{"formula": "CuAu-ordered GaAlAs2", "sg": "P-4m2", "case": "Au on Ga's site, an ordered alloy", "xc": "DD-RSH-CAM", "zero phonon line (hole capture at charge -2) [eV]": 1.01, "relaxation energy (hole capture at charge -2) [eV]": 0.13, "mean phonon energy (hole capture at charge -2) [meV]": 31, "lower bound on the Huang Rhys factor (hole capture at charge -2)": 4.2, "classical barrier to nonradiative capture (hole capture at charge -2) [eV]": 1.53, "emission peak if radiative (hole capture at charge -2) [eV]": 0.89}
{"formula": "Zn4SeS3", "sg": "P-43m", "case": "P on Se's site, an ordered alloy", "xc": "DD-RSH-CAM", "remark": "this method missed its lab check on levels", "zero phonon line (electron capture at charge 0) [eV]": 2.59, "relaxation energy (electron capture at charge 0) [eV]": 0.52, "mean phonon energy (electron capture at charge 0) [meV]": 28, "lower bound on the Huang Rhys factor (electron capture at charge 0)": 18.5, "classical barrier to nonradiative capture (electron capture at charge 0) [eV]": 2.04, "emission peak if radiative (electron capture at charge 0) [eV]": 2.07}
{"formula": "zinc-blende GaSb", "sg": "F-43m", "case": "Bi on Ga's site", "xc": "DFT-HSE06", "remark": "an unsure finite-size correction", "zero phonon line (hole capture at charge 0) [eV]": 0.50}
{"formula": "alpha-beryllium monoxide", "case": "Cd-for-Be substitution", "xc": "DFT-HSE06", "remark": "a charge may not be stable", "zero phonon line (hole capture at charge -1) [eV]": 8.07, "relaxation energy (hole capture at charge -1) [eV]": 1.26, "mean phonon energy (hole capture at charge -1) [meV]": 97, "lower bound on the Huang Rhys factor (hole capture at charge -1)": 13.1, "classical barrier to nonradiative capture (hole capture at charge -1) [eV]": 9.15, "emission peak if radiative (hole capture at charge -1) [eV]": 6.80}
{"formula": "ferroelectric lithium metatantalate", "case": "As in an interstitial position", "xc": "r2SCAN with HSE06 band edges", "remark": "a lower state may be missing", "zero phonon line (hole capture at charge -1) [eV]": 3.83, "relaxation energy (hole capture at charge -1) [eV]": 1.34, "emission width at 300 K (hole capture at charge -1) [eV]": 0.70}
{"formula": "ordered Mg0.5Zn0.5Se", "sg": "P-4m2, no. 115", "case": "Sb-for-Se substitution, an ordered alloy", "xc": "DFT-HSE06", "remark": "not checked against measurements", "zero phonon line (hole capture at charge -1) [eV]": 1.58, "relaxation energy (hole capture at charge -1) [eV]": 0.45, "mean phonon energy (hole capture at charge -1) [meV]": 29, "lower bound on the Huang Rhys factor (hole capture at charge -1)": 15.6, "classical barrier to nonradiative capture (hole capture at charge -1) [eV]": 0.71, "emission peak if radiative (hole capture at charge -1) [eV]": 1.13}
{"formula": "zinc-blende ZnS", "case": "Pb-for-Zn substitution", "xc": "r2SCAN with HSE06 band edges", "zero phonon line (electron capture at charge +1) [eV]": 2.19, "relaxation energy (electron capture at charge +1) [eV]": 0.45, "mean phonon energy (electron capture at charge +1) [meV]": 38, "lower bound on the Huang Rhys factor (electron capture at charge +1)": 11.9, "classical barrier to nonradiative capture (electron capture at charge +1) [eV]": 1.66, "emission width at 300 K (electron capture at charge +1) [eV]": 0.39}
{"formula": "ordered In0.25Al0.75P", "sg": "P-43m, no. 215", "case": "Zr-for-Al substitution, an ordered alloy", "xc": "DFT-HSE06", "remark": "this method missed its lab check on levels", "zero phonon line (hole capture at charge 0) [eV]": 1.63, "relaxation energy (hole capture at charge 0) [eV]": 0.15, "mean phonon energy (hole capture at charge 0) [meV]": 43, "lower bound on the Huang Rhys factor (hole capture at charge 0)": 3.4, "classical barrier to nonradiative capture (hole capture at charge 0) [eV]": 3.76, "emission peak if radiative (hole capture at charge 0) [eV]": 1.48}
{"formula": "ordered Hf0.5Zr0.5O2", "sg": "P2_1, no. 4", "case": "Ag-for-Zr substitution, an ordered alloy", "xc": "DD-RSH-CAM", "zero phonon line (electron capture at charge -2) [eV]": 3.46, "relaxation energy (electron capture at charge -2) [eV]": 1.17, "mean phonon energy (electron capture at charge -2) [meV]": 67, "lower bound on the Huang Rhys factor (electron capture at charge -2)": 17.4, "classical barrier to nonradiative capture (electron capture at charge -2) [eV]": 1.12, "emission peak if radiative (electron capture at charge -2) [eV]": 2.29}
{"formula": "ferroelectric lithium metaniobate", "case": "Ba-for-Li substitution", "xc": "DFT-HSE06", "remark": "this method missed its lab check on levels", "zero phonon line (hole capture at charge 0) [eV]": 4.54, "relaxation energy (hole capture at charge 0) [eV]": 0.51, "mean phonon energy (hole capture at charge 0) [meV]": 56, "lower bound on the Huang Rhys factor (hole capture at charge 0)": 9.2, "classical barrier to nonradiative capture (hole capture at charge 0) [eV]": 7.96, "emission peak if radiative (hole capture at charge 0) [eV]": 4.03}
{"formula": "zinc-blende ZnSe", "sg": "F-43m, no. 216", "case": "Pd in an interstitial position", "xc": "r2SCAN with HSE06 band edges", "remark": "a lower state may be missing", "zero phonon line (electron capture at charge +1) [eV]": 1.62, "relaxation energy (electron capture at charge +1) [eV]": 0.45, "mean phonon energy (electron capture at charge +1) [meV]": 16, "classical barrier to nonradiative capture (electron capture at charge +1) [eV]": 0.76, "emission width at 300 K (electron capture at charge +1) [eV]": 0.36}
{"formula": "ordered Mg0.25Zn0.75Se", "sg": "P-43m, no. 215", "case": "Ru-for-Mg substitution, an ordered alloy", "xc": "r2SCAN with HSE06 band edges", "zero phonon line (electron capture at charge +2) [eV]": 1.88, "relaxation energy (electron capture at charge +2) [eV]": 0.32, "mean phonon energy (electron capture at charge +2) [meV]": 20, "lower bound on the Huang Rhys factor (electron capture at charge +2)": 16.3, "classical barrier to nonradiative capture (electron capture at charge +2) [eV]": 1.88, "emission width at 300 K (electron capture at charge +2) [eV]": 0.31}
{"formula": "stibnite diantimony trisulfide", "sg": "Pnma, no. 62", "case": "Nb-for-Sb substitution, on the 4c site with 5 S neighbours at a mean 2.70 Å", "xc": "r2SCAN+rVV10 with HSE06 band edges", "zero phonon line (hole capture at charge +1) [eV]": 1.09, "relaxation energy (hole capture at charge +1) [eV]": 0.32, "mean phonon energy (hole capture at charge +1) [meV]": 27, "lower bound on the Huang Rhys factor (hole capture at charge +1)": 11.6, "classical barrier to nonradiative capture (hole capture at charge +1) [eV]": 0.48, "emission width at 300 K (hole capture at charge +1) [eV]": 0.31}
{"formula": "ordered Ga0.25Al0.75P", "sg": "P-43m, no. 215", "case": "O-for-P substitution, an ordered alloy", "xc": "DD-RSH-CAM", "remark": "a charge may not be stable; this method missed its lab check on levels", "zero phonon line (hole capture at charge 0) [eV]": 1.72, "relaxation energy (hole capture at charge 0) [eV]": 0.54, "mean phonon energy (hole capture at charge 0) [meV]": 33, "lower bound on the Huang Rhys factor (hole capture at charge 0)": 16.5, "classical barrier to nonradiative capture (hole capture at charge 0) [eV]": 0.65, "emission peak if radiative (hole capture at charge 0) [eV]": 1.19}
{"formula": "ordered In0.125Al0.875N", "sg": "Cm, no. 8", "case": "Ba-for-Al substitution, an ordered alloy, on the 2a site with 4 N neighbours at a mean 1.91 Å", "xc": "DD-RSH-CAM", "remark": "this method missed its lab check on levels", "zero phonon line (electron capture at charge 0) [eV]": 3.25, "relaxation energy (electron capture at charge 0) [eV]": 0.75, "mean phonon energy (electron capture at charge 0) [meV]": 67, "lower bound on the Huang Rhys factor (electron capture at charge 0)": 11.3, "classical barrier to nonradiative capture (electron capture at charge 0) [eV]": 2.07, "emission peak if radiative (electron capture at charge 0) [eV]": 2.50}
{"formula": "YAl3N4", "sg": "Cm, no. 8", "case": "Pt-for-Al substitution, an ordered alloy, on the 2a site with 4 N neighbours at a mean 1.95 Å", "xc": "DD-RSH-CAM", "zero phonon line (hole capture at charge -1) [eV]": 2.24, "relaxation energy (hole capture at charge -1) [eV]": 0.65, "mean phonon energy (hole capture at charge -1) [meV]": 59, "classical barrier to nonradiative capture (hole capture at charge -1) [eV]": 0.98, "emission peak if radiative (hole capture at charge -1) [eV]": 1.59, "emission width at 300 K (hole capture at charge -1) [eV]": 0.51}
{"formula": "orthorhombic lead(II) zirconate", "case": "C in an interstitial position", "xc": "r2SCAN with HSE06 band edges", "remark": "a lower state may be missing", "zero phonon line (hole capture at charge -2) [eV]": 2.47, "relaxation energy (hole capture at charge -2) [eV]": 0.75, "mean phonon energy (hole capture at charge -2) [meV]": 64, "lower bound on the Huang Rhys factor (hole capture at charge -2)": 11.7, "classical barrier to nonradiative capture (hole capture at charge -2) [eV]": 0.99, "emission width at 300 K (hole capture at charge -2) [eV]": 0.56}
{"formula": "fluorite ceric oxide", "case": "Bi-for-Ce substitution", "xc": "r2SCAN with HSE06 band edges", "remark": "this method missed its lab check on levels", "zero phonon line (electron capture at charge +1) [eV]": 2.19, "relaxation energy (electron capture at charge +1) [eV]": 0.53, "mean phonon energy (electron capture at charge +1) [meV]": 56, "lower bound on the Huang Rhys factor (electron capture at charge +1)": 9.5, "classical barrier to nonradiative capture (electron capture at charge +1) [eV]": 1.30, "emission width at 300 K (electron capture at charge +1) [eV]": 0.46}
{"formula": "cristobalite-like germanium(IV) selenide", "sg": "I-42d, no. 122", "case": "W in an interstitial position", "xc": "r2SCAN+rVV10 with HSE06 band edges", "remark": "a lower state may be missing", "zero phonon line (hole capture at charge 0) [eV]": 1.24, "relaxation energy (hole capture at charge 0) [eV]": 0.20, "mean phonon energy (hole capture at charge 0) [meV]": 18, "lower bound on the Huang Rhys factor (hole capture at charge 0)": 11.0, "classical barrier to nonradiative capture (hole capture at charge 0) [eV]": 1.34, "emission width at 300 K (hole capture at charge 0) [eV]": 0.24}
{"formula": "ordered AlSb0.75As0.25", "sg": "P-43m, no. 215", "case": "Ta in an interstitial position, an ordered alloy", "xc": "DD-RSH-CAM", "remark": "a lower state may be missing; this method missed its lab check on levels", "zero phonon line (hole capture at charge +1) [eV]": 0.84, "relaxation energy (hole capture at charge +1) [eV]": 0.12, "mean phonon energy (hole capture at charge +1) [meV]": 33, "lower bound on the Huang Rhys factor (hole capture at charge +1)": 3.5, "classical barrier to nonradiative capture (hole capture at charge +1) [eV]": 1.12, "emission peak if radiative (hole capture at charge +1) [eV]": 0.72}
{"formula": "Dy2O3", "sg": "Ia-3", "case": "Li on Dy's site, on the 8a site with 6 O neighbours at a mean 2.28 Å", "xc": "r2SCAN with HSE06 band edges + a polaron self-interaction correction", "zero phonon line (electron capture at charge -1) [eV]": 3.89, "relaxation energy (electron capture at charge -1) [eV]": 1.10, "mean phonon energy (electron capture at charge -1) [meV]": 47, "lower bound on the Huang Rhys factor (electron capture at charge -1)": 23.6, "classical barrier to nonradiative capture (electron capture at charge -1) [eV]": 1.78, "emission width at 300 K (electron capture at charge -1) [eV]": 0.63}
{"formula": "zircon-type ZrSiO4", "case": "Bi-for-Si substitution", "xc": "DD-RSH-CAM", "remark": "this method missed its lab check on levels", "zero phonon line (electron capture at charge 0) [eV]": 4.01, "relaxation energy (electron capture at charge 0) [eV]": 1.18, "mean phonon energy (electron capture at charge 0) [meV]": 81, "lower bound on the Huang Rhys factor (electron capture at charge 0)": 14.6, "classical barrier to nonradiative capture (electron capture at charge 0) [eV]": 1.70, "emission peak if radiative (electron capture at charge 0) [eV]": 2.83}
{"formula": "rhombohedral yttrium oxide fluoride", "case": "Sc-for-Y substitution", "xc": "DFT-HSE06", "remark": "a charge may not be stable; the carriers may be the host's own", "zero phonon line (hole capture at charge -1) [eV]": 6.21, "relaxation energy (hole capture at charge -1) [eV]": 1.28, "mean phonon energy (hole capture at charge -1) [meV]": 61, "lower bound on the Huang Rhys factor (hole capture at charge -1)": 21.0, "classical barrier to nonradiative capture (hole capture at charge -1) [eV]": 4.76, "emission peak if radiative (hole capture at charge -1) [eV]": 4.93}
{"formula": "ordered inverse spinel dizinc stannate", "sg": "P4_122, no. 91", "case": "Ba-for-Zn substitution, on the 4c site with 4 O neighbours at a mean 1.99 Å", "xc": "DFT-HSE06", "remark": "a charge may not be stable", "zero phonon line (electron capture at charge +1) [eV]": 3.12, "relaxation energy (electron capture at charge +1) [eV]": 0.64, "mean phonon energy (electron capture at charge +1) [meV]": 64, "lower bound on the Huang Rhys factor (electron capture at charge +1)": 10.1, "classical barrier to nonradiative capture (electron capture at charge +1) [eV]": 2.38, "emission peak if radiative (electron capture at charge +1) [eV]": 2.48}
{"formula": "ordered In0.5Al0.5P", "sg": "P-4m2, no. 115", "case": "Pd-for-In substitution", "xc": "DFT-HSE06", "zero phonon line (electron capture at charge 0) [eV]": 1.39, "relaxation energy (electron capture at charge 0) [eV]": 0.19, "mean phonon energy (electron capture at charge 0) [meV]": 36, "lower bound on the Huang Rhys factor (electron capture at charge 0)": 5.3, "classical barrier to nonradiative capture (electron capture at charge 0) [eV]": 1.92, "emission peak if radiative (electron capture at charge 0) [eV]": 1.20}
{"formula": "silicon carbodiimide nitride (Si2CN4)", "sg": "Aea2, no. 41", "case": "Bi-for-C substitution", "xc": "DD-RSH-CAM", "remark": "this method missed its lab check on levels", "zero phonon line (electron capture at charge 0) [eV]": 4.08, "relaxation energy (electron capture at charge 0) [eV]": 0.75, "mean phonon energy (electron capture at charge 0) [meV]": 95, "lower bound on the Huang Rhys factor (electron capture at charge 0)": 7.9, "classical barrier to nonradiative capture (electron capture at charge 0) [eV]": 3.68, "emission peak if radiative (electron capture at charge 0) [eV]": 3.33}
{"formula": "ordered Ga0.75Al0.25P", "sg": "P-43m, no. 215", "case": "B in an interstitial position, an ordered alloy", "xc": "DD-RSH-CAM", "remark": "a lower state may be missing; a charge may not be stable; this method missed its lab check on levels", "zero phonon line (hole capture at charge 0) [eV]": 1.65, "relaxation energy (hole capture at charge 0) [eV]": 0.12, "emission peak if radiative (hole capture at charge 0) [eV]": 1.53, "emission width at 300 K (hole capture at charge 0) [eV]": 0.19}
{"formula": "ordered In0.75Al0.25As", "sg": "P-43m, no. 215", "case": "Pt-for-Al substitution, an ordered alloy", "xc": "r2SCAN+rVV10 with HSE06 band edges", "remark": "a lower state may be missing", "zero phonon line (electron capture at charge +1) [eV]": 0.63, "relaxation energy (electron capture at charge +1) [eV]": 0.09, "emission width at 300 K (electron capture at charge +1) [eV]": 0.16}
{"formula": "ordered Mg0.75Cd0.25Te", "sg": "P-43m, no. 215", "case": "As-for-Cd substitution, an ordered alloy", "xc": "r2SCAN+rVV10 with HSE06 band edges", "zero phonon line (hole capture at charge 0) [eV]": 1.62, "relaxation energy (hole capture at charge 0) [eV]": 0.80, "mean phonon energy (hole capture at charge 0) [meV]": 17, "lower bound on the Huang Rhys factor (hole capture at charge 0)": 48.4, "classical barrier to nonradiative capture (hole capture at charge 0) [eV]": 0.21, "emission width at 300 K (hole capture at charge 0) [eV]": 0.49}
{"formula": "zinc-blende cadmium(II) telluride", "sg": "F-43m, no. 216", "case": "Sb-for-Te substitution", "xc": "DD-RSH-CAM", "remark": "a lower state may be missing; this method missed its lab check on levels", "zero phonon line (electron capture at charge 0) [eV]": 1.36, "relaxation energy (electron capture at charge 0) [eV]": 0.28, "mean phonon energy (electron capture at charge 0) [meV]": 16, "lower bound on the Huang Rhys factor (electron capture at charge 0)": 17.5, "classical barrier to nonradiative capture (electron capture at charge 0) [eV]": 1.04, "emission peak if radiative (electron capture at charge 0) [eV]": 1.08}
{"formula": "tritantalum pentanitride (Ta3N5)", "sg": "Cmcm, no. 63", "case": "Ca-for-Ta substitution, on the 4c site with 6 N neighbours at a mean 2.08 Å", "xc": "r2SCAN with HSE06 band edges", "remark": "a lower state may be missing; not converged with the cell's size", "zero phonon line (electron capture at charge +1) [eV]": 1.35, "relaxation energy (electron capture at charge +1) [eV]": 0.63, "mean phonon energy (electron capture at charge +1) [meV]": 88, "classical barrier to nonradiative capture (electron capture at charge +1) [eV]": 0.20, "emission width at 300 K (electron capture at charge +1) [eV]": 0.57}
{"formula": "MgZn7Se8", "sg": "F-43m", "case": "Ni on Mg's site, an ordered alloy", "xc": "r2SCAN with HSE06 band edges", "remark": "this method missed its lab check on levels", "zero phonon line (hole capture at charge -1) [eV]": 1.97, "relaxation energy (hole capture at charge -1) [eV]": 0.19, "mean phonon energy (hole capture at charge -1) [meV]": 23, "lower bound on the Huang Rhys factor (hole capture at charge -1)": 8.3, "classical barrier to nonradiative capture (hole capture at charge -1) [eV]": 4.16, "emission width at 300 K (hole capture at charge -1) [eV]": 0.24}